Computed values

r2SCAN predicts that a (100)-oriented surface of AgCuAl (I4mm) (film thickness 11.0 Å) has a surface formation energy of 1.45 J/m^2.